{"compound": "Os", "space_group": "P6₃/mmc", "system": "vacancy-mediated migration of Zn, substituting for Os, as a complex with a vacant Os site", "method": "PBEsol on r2SCAN geometries", "remark": "the same calculation in r2SCAN missed its lab check on differences between solutes", "Q with thermal equilibrium vacancies [eV]": 6.09, "Q at fixed vacancy concentration [eV]": 2.61}
{"compound": "clean Si(001)-2×1", "system": "band of the antisymmetric stretch of H bonded to Si and Sn (one mode per cell) at the reacting site after the step SnH4(g) → SnH3* + H* (at neighbouring atoms of two dimers in one row (bare Si and bare Ge)), 2.4 nm² cell", "method": "rev-vdW-DF2", "remark": "the product may have lower forms", "harmonic normal-mode frequency [cm⁻¹]": 1341}
{"compound": "hydroxylated monoclinic HfO₂(001) surface bearing 7.6 bridging OH per nm²", "system": "reaction O-Zr(NMe2)3* + H2O → O-Zr(NMe2)2(OH)* + HNMe2 (co-reactant's ligand exchange; following O-H* + Zr(NMe2)4 → O-Zr(NMe2)3* + HNMe2; the grafted Zr is bonded to two O and one OH of the surface), 1.06 nm² surface cell", "method": "rev-vdW-DF2//r2SCAN+rVV10", "remark": "r2SCAN+rVV10 missed its lab check on barriers; a higher saddle may lie on the way; a lower path may exist; the barrier may be largely the molecule's release from another site", "E(TS) − E(adsorbed reactants) [eV]": 0.66, "saddle-point energy relative to the reactant asymptote [eV]": -0.22, "Ea,rev (from adsorbed products) [eV]": 1.11}
{"compound": "the reaction SiH3Cl* → SiH3* + Cl* on Ru/Si-terminated CsCl-type RuSi(110) precovered with 6.2 CO per nm²", "system": "0.97 nm² cell", "method": "RPBE//rev-vdW-DF2", "remark": "the surface itself rearranges", "reverse activation energy relative to the separately adsorbed products [eV]": 0.85}
{"compound": "dissociation of adsorbed SiH₂I₂ into adsorbed SiHI₂ and H on Cl-covered, Si-terminated tetragonal MoSi₂(112) (8.1 Cl nm⁻²)", "system": "1.24 nm² surface supercell", "method": "rev-vdW-DF2", "remark": "this method missed its lab check on clean surfaces' barriers; the layer has a lower arrangement that the search missed; the surface itself rearranges; the layer rearranges into a higher form than its reference, and a lower one may exist; may include a further rebuilding of the surface", "ETS relative to the gas-phase reactant [eV]": 1.68}
{"compound": "alpha-cristobalite SiO₂ (101) surface carrying 4.9 × 10¹⁴ single silanols/cm²", "system": "band of the bend of OH bonded to Hf and Si (mixed with the Si-O stretch of OH bonded to Si; bend of OH bonded to Si; 2 modes per cell) at the reacting site before the step Hf-O-H* + Zr(NMe2)4 → Hf-O-Zr(NMe2)3* + HNMe2 (earlier: HfCl4 binds at O-H and loses Cl as HCl, then H2O replaces the grafted group's Cl with OH, releasing HCl (three times)), 1.6 nm² supercell", "method": "DFT (PBEsol)", "remark": "such values missed their lab check in r2SCAN+rVV10", "intensity-weighted band centre (harmonic) [cm⁻¹]": 973}
{"compound": "Ni₂Al₃", "space_group": "P3̄m1", "system": "vacancy-mediated migration of Au, substituting for Al, as a complex with a vacant Al site", "method": "PBEsol on r2SCAN geometries", "remark": "not checked against measurements; the host rearranges differently round the pair and the lone vacancy; in the lowest pair an atom of Ni has filled the Al vacancy and left its own site empty", "vacancy–solute binding energy, positive for attraction [eV]": 0.36}
{"compound": "single Y interstitial in amorphous SiO₂ containing one OH group for every six Si atoms", "system": "EF = (E_VBM + E_CBM)/2", "method": "r2SCAN+rVV10 on r2SCAN geometries", "remark": "not checked against measurements; the glass is a bond-switching model", "most stable charge state [e]": 1}
{"compound": "*NH₃ + *O → *NH₂ + *OH on the mixed Si/Ti-terminated Ti₅Si₃(0001) surface", "method": "harmonic transition-state theory on RPBE//rev-vdW-DF2", "remark": "the program warned about an electronic state", "common logarithm of the rate constant of the back reaction in s⁻¹ per site, at 300 °C and unit coverages": 5.0}
{"compound": "(Mg, Zr)-codoped w-GaN with Mg on 16.7% and Zr on 16.7% of cation sites", "system": "ε = +2% (biaxial), (0001) film, Ga₃₂Mg₈Zr₈N₄₈ SQS supercell, collective wurtzite-to-wurtzite inversion via the layered-hexagonal geometry", "method": "DFT (r2SCAN)", "remark": "not checked against measurements", "polarization reversal barrier [meV per formula unit]": 246.2, "end-point energy difference of the switching path (final minus initial) at fixed dopant arrangement [meV per formula unit]": -0.5, "spontaneous polarization Ps (half the switched charge along c) [μC/cm2]": 108.9}
{"compound": "Co(CO)₂(NO)(ads) → Co(CO)₂(ads) + NO(ads) on mixed-terminated (Al/Co) CoAl(110)", "method": "harmonic transition-state theory on r2SCAN+rVV10//rev-vdW-DF2", "remark": "the same calculation in rev-vdW-DF2 missed its lab check on barriers; a ligand is bound by another atom than usual; the energy of spin polarization is rev-vdW-DF2's; the slab's lower magnetic state isn't used", "common logarithm of the rate constant of the back reaction in s⁻¹ per site, at 300 °C and unit coverages": 4.6}
{"compound": "CH₃CO(a) → CH₃C(a) + O(a) on the Rh(100) facet", "method": "r2SCAN+rVV10//rev-vdW-DF2", "remark": "not checked against measurements", "reaction energy E_rxn, non-interacting separate adsorbates [eV]": -0.13}
{"compound": "hydroxylated α-Al2O3(0001), with 15.3 bridging OH per nm²", "system": "band of the C-C stretch of CH3 bonded to C (mixed with the rock of CH3 bonded to C; one mode per cell) at the reacting site after the step O-H* + Ru(EtCp)2 → O-Ru(EtCp)* + EtCpH, 1.4 nm² cell", "method": "DFT (PBEsol)", "remark": "not checked against measurements; the product may have lower forms; rough, from few k-points", "infrared intensity per cell, sum of the two in-plane polarizations [km/mol]": 1.3}
{"compound": "zinc-blende BN", "system": "Li_B", "method": "hybrid DFT (HSE06)", "max. stable charge state q [e]": 1, "q_min (lowest stable charge state) [e]": -2}
{"compound": "β-phase Si₃N₄ (0001) surface functionalized with NH₂ at 6.0 groups/nm² and NH at 6.0 groups/nm²", "system": "etch step (*N)SiF3 + SF4(g) → *N(SF3) + SiF4(g) (SF4 breaking the last Si-N back bond; once the site has reacted with 2 HF; the site also has a dative bond), 1.50 nm² supercell", "method": "rev-vdW-DF2//r2SCAN+rVV10", "remark": "not checked against measurements; a better way to the gas may need less; other bonds change too; the reference surface relaxed to a lower form", "E_des of the gaseous product [eV]": 0.23}
{"compound": "Si0.5Ge0.5(100), with OH on each dimer's Si and H on its Ge, on alternate sides of the row", "system": "etch step (*Ge)2(*GeH)Si(OH) + HF(g) + H2O(g) → (*Ge)(*GeH)SiF(OH) + *GeH + H2O(g) (HF breaking the Si-Ge back bond, with H2O as the proton's relay), at the Si that starts bonded to O at 1.66, Ge at 2.39, Ge at 2.39 and Ge at 2.46 Å, whose 2.39 Å bond breaks, 1.22 nm² cell", "method": "RPBE//r2SCAN+rVV10", "remark": "not checked against measurements; one random arrangement of the alloy", "ΔE_ads of the co-adsorbed reactant pair (negative if favorable) [eV]": -0.56, "energy of reaction for infinitely separated reactants and products [eV]": -0.13, "ΔE_rxn (separated reactants → separated products, best site found) [eV]": -0.35, "energy change on forming the adsorbed products from the separated reactants [eV]": -0.33}
{"compound": "gaseous CoCl2(py)", "system": "name: dichloro(pyridine)cobalt", "method": "G0W0@ωB97X-D3(BJ)//ωB97X-D3(BJ)", "remark": "not checked against measurements", "electron binding energy of occupied level 37, numbered downward from the highest with degenerate levels taken together [eV]": 30.4}
{"compound": "O vacancy in the vicinity of the a-SiO₂/a-ZrO₂ interface", "system": "interface 2, depth 2.0 Å into a-ZrO₂, 3 zirconium neighbors", "method": "TASK", "remark": "one site in one model; the glass itself may hold the carrier; a lower structure may be missing; the same calculation in HSE06 missed its lab check", "E(+2/0) − EV, with EV of amorphous ZrO₂ [eV]": 4.33}
{"compound": "atomic Ir bound to the boron-modified Ir(111) surface (23.3 B adatoms per nm²)", "system": "1.03 nm² surface supercell", "method": "r2SCAN+rVV10//rev-vdW-DF2", "remark": "the same calculation in rev-vdW-DF2 missed its lab check on clean surfaces; the search may have missed a lower arrangement of the layer", "formation energy with solid elemental Ir as reference [eV]": 0.18, "weakening of adsorption relative to the clean surface (positive if weaker) [eV]": -1.75}
{"compound": "AlN(101̄0) with a single NH₂ on each outermost Al and a single H on each outermost N", "system": "recoil ejection of NH2 from the surface, center-of-mass impulse on NH₂ along the outward normal, with its N atom 0.77 Å below the highest atom and 1 N-Al bond to the substrate, cell area 0.93 nm², T = 0 K", "method": "DFT (r2SCAN)", "bond length d_N–Al to the substrate before the impulse [angstrom]": 1.83, "mean N–H bond distance within the group prior to the kick [angstrom]": 1.02, "net Bader charge on the group before the kick [e]": -0.79, "QTAIM charge of the kicked N atom prior to the kick [e]": -1.62, "mean Bader charge on the bonded Al neighbors before the kick [e]": 2.40}
{"compound": "first transition state in the aqueous oxidation of the Si-C bond of Si(OH)2F-CH3 (a cluster model of a low-k organosilicate) by HO2⁻", "system": "3 further explicit waters, etchant at 1 mol/L, multistep oxidation; at this point: Si-O forms", "method": "ωB97M-V/SMD//B3LYP-D4", "Wiberg bond order (WBO) of the silicon–carbon bond to the leaving group": 0.78, "IAO atomic charge at the Si centre [e]": 1.85, "IAO atomic charge on the departing C atom [e]": -0.94, "Wiberg bond index of the forming Si–O bond": 0.21}
{"compound": "Nb₄N₃", "space_group": "I4/mmm", "system": "La_Nb, lowest-energy inequivalent site", "method": "PBEsol on r2SCAN geometries", "remark": "not checked against measurements", "heat of solution of lanthanum (references: bulk La and bulk Nb) [eV]": 1.87}
{"compound": "monoclinic HfO2(001) on amorphous SiO2", "system": "Hf atom (bonded to 6 O at 2.04 to 2.17 Å; 2.1 Å from the defect's centre; 1.6 Å into the monoclinic HfO2 from the interface) at an O vacancy (charge +2; 3.4 Å into the monoclinic HfO2 from the interface) in a stack", "method": "r2SCAN ΔSCF on HSE06 geometries", "remark": "atoms' shifts narrowly missed their lab check; one small model of the interface; atoms move off their sites; the defect has rebonded away from its first site; the frozen core made Hf's shifts 21% too large in test molecules", "ΔBE (Hf 4f, same atom, with defect minus without) [eV]": 1.12}
{"compound": "non-crystalline In–Ga–Zn oxide with [In]:[Ga]:[Zn] = 3:1:1", "system": "O atom (bonded to 2 In and 1 Ga; 2.42 Å from the defect) at interstitial H (charge +1; as a hydroxyl; nearest metals Zn at 2.3 Å, In at 2.6 Å, In at 2.6 Å, In at 2.6 Å and In at 3.0 Å)", "method": "DFT (r2SCAN)", "remark": "not checked against measurements; a learned potential made the glass; the structure isn't a minimum in HSE06; includes a lasting rearrangement of the glass; without the cell's charged background, about 0.2 eV higher per unit of positive charge; with the core hole its sign may differ", "initial-state O 1s binding energy relative to the average for oxygen in the defect-free film [eV]": -0.02, "initial-state chemical shift of the O 1s XPS binding energy from the same atom's defect-free value [eV]": 0.04}